Computed values

compound  symmetry  case  theory  remark  CQ(⁶⁹Ga) [MHz]  site spin magnetisation (Voronoi-cell integration) [electrons]
GaN (gallium(III) nitride)  -  N on the Ga site (NGa), charge +1, spin 1/2, about C3v symmetry, nucleus: Ga with 4 N at 1.87 to 1.96 Å, 3.51 Å from the atom with the most spin, mean of 3 alike  DD-PBE0 on HSE06 geometries  -  -20.3  0.002
β-gallia  C2/m, #12  F-N pair (FO–NO), charge +1, spin 1/2, on the O site with 3 Ga at a mean 1.91 Å and the O site with 3 Ga at a mean 1.87 Å, about C1 symmetry, nucleus: Ga with 3 O at 1.83 to 1.86 Å and 1 N at 1.90 Å, 1.9 Å from the atom with the most spin  DD-PBE0 on HSE06 geometries  -  13.9  -0.002
InGaZnO4 (indium gallium zinc oxide)  P2/m, #10  Sn-O pair (Sn_Ga–O_i), Ga and Zn ordered in rows, charge 0, spin 1/2, about C1 symmetry, nucleus: Ga with 5 O at 1.84 to 2.06 Å, 1.84 Å from the atom with the most spin  DD-PBE0 on HSE06 geometries  this charge is never the stable one  12.7  -0.002